When Sm5Ga2Bi [No. 140] is calculated with r2SCAN, the shear modulus G is 28 GPa and the Young's modulus (Y) is 70 GPa. When WZnAl2 [I4/mmm] is calculated with r2SCAN, the shear modulus G is 120 GPa and the Young's modulus (Y) is 290 GPa. We ran r2SCAN+U on SnVO4 [No. 65] and found that its shear modulus G is 117 GPa and its Young's modulus (Y) is 301 GPa. We ran r2SCAN on Ti8Nb2CrSb5 [No. 97] and found that its shear modulus G is 63 GPa and its Young's modulus (Y) is 162 GPa. We ran r2SCAN on CsBaFe4As4 [No. 65] and found that its shear modulus G is 32 GPa and its Young's modulus (Y) is 79 GPa. We ran r2SCAN on D024 TiPd3 and found that its shear modulus G is 89 GPa and its Young's modulus (Y) is 232 GPa. When AuInTe2 [No. 122] is calculated with r2SCAN+rVV10, the shear modulus G is 15 GPa and the Young's modulus (Y) is 42 GPa. We ran r2SCAN on PrCu2Ge2 [No. 139] and found that its shear modulus G is 61 GPa and its Young's modulus (Y) is 153 GPa. We ran r2SCAN on Nb3SbTe3 [No. 176] and found that its shear modulus G is 39 GPa and its Young's modulus (Y) is 99 GPa. We ran r2SCAN+rVV10 on Ag8Cu8Zn7ZrSn8Se32 [No. 82] and found that its shear modulus G is 17 GPa and its Young's modulus (Y) is 48 GPa. When CsDySiS4 [No. 19] is calculated with r2SCAN, the shear modulus G is 14 GPa and the Young's modulus (Y) is 36 GPa. When ZnGeAsP [No. 9] is calculated with r2SCAN, the shear modulus G is 49 GPa and the Young's modulus (Y) is 122 GPa. When HfTa3C4 [No. 65] is calculated with r2SCAN, the shear modulus G is 228 GPa and the Young's modulus (Y) is 551 GPa. When Zr2Cd3In3 [No. 47] is calculated with r2SCAN, the shear modulus G is 52 GPa and the Young's modulus (Y) is 130 GPa. We ran r2SCAN on EuIr4In2Ge4 [I-42m] and found that its shear modulus G is 82 GPa and its Young's modulus (Y) is 208 GPa. We ran r2SCAN on SbAsSe3 [No. 62] and found that its shear modulus G is 12 GPa and its Young's modulus (Y) is 31 GPa. When CaLa2SnN [No. 123] is calculated with r2SCAN+rVV10, the shear modulus G is 48 GPa and the Young's modulus (Y) is 118 GPa. We ran r2SCAN on BaCa2In6O12 [P-6] and found that its shear modulus G is 67 GPa and its Young's modulus (Y) is 174 GPa. When Cu3(AsO4)2 [No. 2] is calculated with r2SCAN, the shear modulus G is 39 GPa and the Young's modulus (Y) is 98 GPa. When Ba2Mg7 [R-3m] is calculated with r2SCAN, the shear modulus G is 15 GPa and the Young's modulus (Y) is 38 GPa. We ran PBEsol on TiTc2Sb [No. 225] and found that its shear modulus G is 105 GPa and its Young's modulus (Y) is 274 GPa. When ScRu2Sb [No. 225] is calculated with r2SCAN+rVV10, the shear modulus G is 119 GPa and the Young's modulus (Y) is 299 GPa. We ran r2SCAN on HfTa3B4 [No. 25] and found that its shear modulus G is 212 GPa and its Young's modulus (Y) is 504 GPa. When Y2AsSe [No. 123] is calculated with r2SCAN, the shear modulus G is 55 GPa and the Young's modulus (Y) is 135 GPa.